{"compound": "Si₂H₆* dissociation to 2 SiH₃* on the Si-terminated (112) surface of tetragonal MoSi₂ with 16.9 F adatoms per nm²", "system": "1.24 nm² cell", "method": "r2SCAN+rVV10//rev-vdW-DF2", "remark": "the same calculation in rev-vdW-DF2 missed its lab check on clean surfaces' barriers; the surface itself rearranges; the layer has a lower arrangement that the search missed; the layer rearranges into a higher form than its reference, and a lower one may exist; may include a further rebuilding of the surface; only an estimate, as no saddle converged", "activation barrier from the adsorbed reactant [eV]": 4.30}
{"compound": "gas-phase abstraction reaction (EtCp)Rh(CO)2 + NH₂ → Rh(cyclo[C(CHCH₃)CHCHCHCH])(CO)₂ + NH₃", "method": "r2SCAN-D4//ωB97X-D3(BJ)", "remark": "the same calculation in ωB97M-V missed its lab check on activation energies", "activation enthalpy at 298 K (from separated reactants, doublet path) [kJ/mol]": -4.3}
{"compound": "amorphous GaZnO_x (Ga/Zn = 1/1)", "system": "O atom (bonded to 2 Ga and 1 Zn; 2.84 Å from the defect) at an O vacancy with one H 2.2 Å away (charge -1; as H on metal; the missing O was bonded to 2 Ga and 2 Zn; the metals nearest to the vacant site are Ga at 1.4 Å, Ga at 1.6 Å, Zn at 2.1 Å, Zn at 2.6 Å and Zn at 2.7 Å)", "method": "HSE06 on r2SCAN geometries", "remark": "such values missed their lab check; a learned potential made the glass; metals trap two of the electrons", "quadrupole coupling C_Q of ¹⁷O [MHz]": 5.41}
{"compound": "bare Mo(110)", "system": "loss peak (mostly the C-H stretch of CH3 bonded to Mo and Si) in the infrared difference spectrum (after less before, reacting groups only, field normal to the surface, 20 cm-1 line width) of the step Cl* + SiMe3* → SiMe3Cl (earlier: SiMe3Cl dissociates at its bond to Cl), 1.1 nm² cell", "method": "r2SCAN+rVV10", "remark": "such values missed their lab check in r2SCAN+rVV10; the product may have lower forms", "harmonic wavenumber [cm-1]": 3030}
{"compound": "shorted capacitor of monoclinic (P21/c) HfO₂ (001) between O-ended RuO₂(100) electrodes", "system": "8 cation planes thick, clamped to the polar phase's lattice, twofold axis a along the polar phase's long axis, rutile RuO2 strained to fit the film, single domain, planes counted from an interface, mean of both sides", "method": "r2SCAN+rVV10", "remark": "not checked against measurements; an electrode reconstructed; an interface reacted", "mean cation Bader charge in cation plane 1 [e]": 2.62, "mean cation Bader charge in cation plane 2 [e]": 2.64, "mean cation Bader charge in cation plane 3 [e]": 2.64, "mean cation Bader charge in cation plane 4 [e]": 2.64}
{"compound": "CuCl(110)", "system": "reaction Cu(NMe2)* → Cu vacancy + Cu(NMe2)(g) at a top Cu atom (originally bonded to 3 Cl), 1.60 nm² cell", "method": "HSE06-D3(BJ)//r2SCAN+rVV10", "remark": "not checked against measurements; the whole slab distorted, so it may not be the real surface", "desorption energy of the etch product [eV]": 3.41}
{"compound": "NH₂- and NH-terminated a-Si₃N₄ (rearranged structure)", "system": "one impact of a neutral 25 eV H atom, incident along the normal, aimed at a point 0.1 Å from the highest Si atom, on a line that passes 0.60 Å from H 0.7 Å above the top and 0.66 Å from N at the top, slab at 0 K, depths below the host's highest atom, negative above it", "method": "r2SCAN molecular dynamics", "remark": "one trajectory, not a mean; a learned potential made the glass", "kinetic energy of the slab (at 22.2 fs) [eV]": 2.15, "kinetic energy of the slab (at 63.2 fs) [eV]": 1.82, "kinetic energy of the slab (at 103.6 fs) [eV]": 2.60}
{"compound": "NbAl3", "space_group": "I4/mmm", "system": "Re migration by the vacancy mechanism, starting from Re on Al's site and a vacancy of Al, whose lowest pair has Re moved to Nb's site", "method": "RPBE on r2SCAN geometries", "remark": "not checked against measurements; an upper bound; activation energies built on it missed their lab check", "migration barrier (within the (001) plane) [eV]": 1.44, "upper bound on the migration barrier (in all three dimensions) [eV]": 1.81, "top of the highest hop in which the guest moves (above the lowest guest-vacancy pair) [eV]": 1.35}
{"compound": "Fe on Ga's site with added H near the interface of SiO2 on the polar faces of GaN", "system": "3.2 Å into the GaN from interface 1, the Ga face, (0001), of GaN against SiO2", "method": "HSE06", "remark": "one site in one model; its depth differs with its charge", "net spin moment (charge state -1) [μB]": 3, "largest Hirshfeld spin of one atom, on Fe (charge state -1) [μB]": 3.13}
{"compound": "Au/Ru(0001) (single adatom, B step, triangular microfacet)", "method": "r2SCAN+rVV10", "remark": "the program warned about an electronic state; the slab's magnetism may be an artefact", "energy at the step's foot relative to the terrace [eV]": -0.538}
{"compound": "zinc-blende ZnS(110), with one H2S for each top Zn, a third of them split into SH and H", "system": "C atom (in C2H6Al; bonded to 3 H and Al; one of 2 alike) of the adsorbed product of the step S-H* + AlMe3 → S-AlMe2* + CH4, coverage 0.82 per nm²", "method": "r2SCAN on r2SCAN+rVV10 geometries", "remark": "the surface is metastable, as it has a lower form; the product may have lower forms", "Bader charge of C (ground state) [e]": -0.72, "Bader charge of C (with the core hole, counting its charge) [e]": -1.35, "adsorbate's gain of Bader electrons with the core hole (which overstates the charge transfer)": 0.13, "range of the initial-state C 1s shifts over the like atoms (highest less lowest) [eV]": 0.09}
{"compound": "a-InGaZnO (In:Ga:Zn = 2:1:3)", "system": "O atom (of a hydroxyl; neighbours Zn at 2.06 Å (which has 4 O), In at 2.08 Å (5 O), Zn at 2.14 Å (5 O); H at 1.037 Å; 1.04 Å from the defect) at interstitial H (charge +1; as a hydroxyl; nearest metals In at 2.4 Å, Zn at 2.4 Å, Zn at 2.5 Å, Zn at 2.6 Å and Zn at 2.7 Å), 1 eV broadening, energy scale calibrated to ZnO's measured peak", "method": "LAK with a full core hole on r2SCAN geometries", "remark": "such values missed their lab check; a learned potential made the glass", "onset of the O K-edge absorption (where the cross-section reaches 0.25 Mb) [eV]": 532.93, "centroid of the O K-edge absorption (over 528 to 548 eV) [eV]": 539.51, "peak energy of the O K-edge absorption (1st of 2 peaks) [eV]": 538.0, "peak energy of the O K-edge absorption (2nd of 2 peaks) [eV]": 540.3}
{"compound": "bare GaN(10-10)", "system": "surface N atom (bonded to 3 Ga, and to F of the adsorbate; 0.1 Å below the adsorbate-free surface's top heavy atom) beside reacted SF6 (split into F3S (on N), F (on N) and 2 × F (on Ga)), coverage 1.01 per nm²", "method": "r2SCAN+rVV10", "remark": "other products may be lower", "shortest bond length N-Ga [Å]": 1.94, "longest bond length N-Ga [Å]": 2.00, "bond length N-F (to the adsorbate) [Å]": 1.47}
{"compound": "HfO₂ (hafnium oxide)", "space_group": "Pca2₁, #29", "system": "tungsten-on-hafnium substitution (W(Hf)), charge -3, spin 1/2, about C1 symmetry, nucleus: Hf with 7 O at 2.03 to 2.28 Å, 3.04 Å from the atom with the most spin", "method": "HSE06", "remark": "the electron may be partly the host's own", "net spin on the atom (in its Voronoi cell) [electrons]": -0.004, "net d spin on the atom (in its PAW sphere) [electrons]": -0.004}
{"compound": "RhCl(PF₃)₂* dissociation to Rh(PF₃)₂* + Cl* on O/Rh(111) with 10.2 O atoms/nm²", "system": "1.57 nm² cell", "method": "harmonic transition-state theory on optB88-vdW//rev-vdW-DF2", "remark": "the same calculation in rev-vdW-DF2 missed its lab check on clean surfaces' barriers; the barrier may be too high, as the path starts above the reactants' lowest state; may be too fast, as any rise to the separated fragments isn't counted", "log10 of the forward rate constant in s⁻¹ (200 °C)": 4.4, "log10 of the forward rate constant in s⁻¹ (300 °C)": 5.9, "log10 of the forward rate constant in s⁻¹ (400 °C)": 7.0, "log10 of the reaction probability per collision from the gas (300 °C, if the layer doesn't block it)": 0.0}
{"compound": "monolayer MoSe2 on a polar monolayer of α-In2Se3-type Ga2Se3", "system": "2×2 on √3×√3 cells, rotated by 30°, the polar layer strained to fit, the polar layer's dipole towards MoSe2, which lies on its fourfold side", "method": "optB86b-vdW", "remark": "not checked against measurements; sensitive to the choice of valence shells", "interlayer binding energy [meV/Å²]": 18.25, "interlayer spacing between the facing atomic planes [Å]": 3.470}